Calculated properties

ordered Ta0.5Nb0.5Ge (space group P-6m2) / PBEsol / formation enthalpy 0.29 eV per atom
Zr2TiC3 (space group I4/mmm) / PBEsol / formation enthalpy -0.85 eV per atom
IrPtNiAl3 (space group P4mm) / SevenNet-l3i5 (machine-learned potential) / formation enthalpy -0.87 eV per atom
SrB2 (space group P6/mmm) / RPBE / formation enthalpy 0.22 eV per atom